[r2SCAN ΔSCF on r2SCAN+rVV10 geometries] adsorbate-free β-Ga2O3(010), Al atom (in AlCl2; bonded to 2 Cl, and to 2 O of the surface) of reacted AlCl3 (split into AlCl2 (on Ga and O) and Cl (on Ga)), θ = 0.73 nm⁻² (remark: not checked against measurements; the surface is metastable, as it has a lower form; other products may be lower): XPS chemical shift of Al 2p3/2 vs. Al bonded to 3 Cl in AlCl3(g) = -1.80 eV, initial-state part of BE(Al 2p3/2) − BE(2p3/2 of Al bonded to 3 Cl in AlCl3 gas) = -0.61 eV, final-state relaxation contribution to the Al 2p3/2 chemical shift from aluminum bonded to 3 chlorine atoms in the free AlCl3 molecule = -1.19 eV
[ωB97X-D3(BJ)] post-reaction complex of the gas-phase ligand exchange ZrCl4 + Al(N(CH3)2)3 → Zr(N(CH3)2)Cl3 + Al(N(CH3)2)2Cl, multiplicity: singlet: Zr-Cl internuclear distance for the bond broken in going from reactants to products = 3.97 angstrom, MBO(Zr–Cl) for the bond broken during the reaction = 0.00, Al-N internuclear distance for the bond broken in going from reactants to products = 1.93 angstrom, MBO(Al–N) for the bond broken during the reaction = 0.61, Zr–N separation for the bond created by the reaction = 2.25 angstrom, MBO of the Zr–N bond that forms in the reaction = 0.60
[rev-vdW-DF2] reaction Mo(CH2CHCH2)Cp(CO)2* → Mo(CH2CHCH)Cp(CO)2* + H* on Mo(110) precovered with 4.6 NH per nm², A = 1.75 nm² (remark: this method missed its lab check on clean surfaces' barriers; the barrier may be too high, as the path starts above the reactants' lowest state): activation energy from the adsorbed reactant = 1.16 eV, transition-state energy relative to the gas-phase reactant = -3.61 eV, ΔE_a,app (covered − clean), with gas-phase reference states = 0.77 eV
[r2SCAN] In-Ga-Zn oxide (amorphous, 1:1:4 metal atomic ratio), Zn atom (bonded to 4 O; to 5 O without the defect; 2.48 Å from the defect) at an O vacancy (charge +2; the missing O was bonded to 1 Ga and 3 Zn; nearest metals Ga at 1.8 Å, Zn at 2.0 Å, Zn at 2.3 Å, Zn at 2.5 Å and Ga at 2.9 Å) (remark: such values missed their lab check; a learned potential made the glass; the sign means little, as η is near 1): C_Q (e²qQ/h) of ⁶⁷Zn = -22.7 MHz, electric field gradient asymmetry parameter = 1
[PBE0-D3(BJ)//ωB97X-D3(BJ)] product complex of the gas-phase ligand exchange ScCp3 + AlCl3 → ScCp2Cl + AlCpCl2, multiplicity: singlet (remark: not checked against measurements): enthalpy change from the free reactants at 298 K = -180.4 kJ mol⁻¹
[HSE06 on r2SCAN geometries] In-Ga-Zn oxide (amorphous, 2:1:1 metal atomic ratio), O atom (bonded to 3 In and 1 Zn; 3.95 Å from the defect) at an O vacancy (charge 0; the missing O was bonded to 3 In and 1 Zn; nearest metals In at 1.8 Å, Zn at 2.1 Å, In at 2.3 Å, In at 2.3 Å and Ga at 3.3 Å) (remark: such values missed their lab check; a learned potential made the glass): ¹⁷O QCC (C_Q) = -3.16 MHz
[a mean-field microkinetic model on optB88-vdW//rev-vdW-DF2 (worse than guessing on published processes)] thermal ALD of Pt on Pt(111) from Pt(MeCp)(CH3)3, then CH3CH2I, then H2, doses: 10 Pa for 2 s then 100 Pa for 10 s then 100 Pa for 10 s, with 5 s purges (remark: this model missed its lab check; the model has no sink for the precursor's carbon, so any that stays limits growth; no growth of Pt; that may be false, as this functional puts deposition too far uphill): net areal density of Pt atoms added per cycle at 100 °C = 0.058 atoms/nm²
[rev-vdW-DF2] reaction Ni(iPr-amd)2* → Ni(iPr-amd)* + iPr-amd* on Ni/Si-terminated NiSi(010) (axes b < a < c), iPr-amd: N,N'-diisopropylacetamidinate: nickel-nitrogen distance in the activated complex (bond being broken) = 2.15 angstrom, modulus of the imaginary harmonic frequency of the transition structure on a rigid slab = 44 cm^-1, net charge on the adsorbate at the saddle point (Bader partitioning) = -1.32 e, ZPE correction to the forward barrier = -0.02 eV
[PBEsol with a finer k-mesh on r2SCAN+rVV10 geometries] a shorted capacitor of wurtzite Al0.67Sc0.33N (0001) between Pt(111) electrodes, 8 cation planes thick, ordered alloy with zigzag chains of the rarer cation, fcc Pt strained to fit the film, abrupt single-domain model, with W in place of the metal of the electrode's first plane at its top interface, polarized away from the top interface (remark: the same calculation in HSE06 missed its lab check): electron injection barrier at the electrode from which the polarization points away = 0.50 eV, conduction-band offset from the electrode Fermi level (P toward the interface) = 1.95 eV, φ_Bp at the interface where P points from the electrode into the film = 2.43 eV, Schottky barrier for holes Φ_Bp (P toward the contact) = 0.98 eV
[RPBE//rev-vdW-DF2] dissociation of adsorbed CH3CH(CH3)OH into adsorbed CH3CH(CH2)OH and H on CO-precovered Ru(0001) (9.8 CO per nm²), A = 1.02 nm²: ΔE_a,app (covered − clean), with gas-phase reference states = 1.09 eV
[PBEsol on HSE06 geometries] A-La2O3, titanium replacing lanthanum (Ti_La), charge 0, spin 1/2, about Cs symmetry, nucleus: La with 7 O at 2.34 to 2.77 Å, 3.44 Å from the atom with the most spin: ∫(ρ↑ − ρ↓) dV over the atom's Voronoi cell = 0.023 electrons
[r2SCAN] zinc blende AlAs (No. 216), oxygen replacing arsenic (O_As), charge -1, Cs symmetry, local vibrational mode: the 4th highest of 8, in a phonon gap: mode kinetic energy fraction on the defect O = 0.20, fraction of the mode's kinetic energy on one Al atom 1.98 Å from the defect O atom = 0.17, angle of the mode eigenvector to a ⟨110⟩ axis at the defect's oxygen atom = 4 °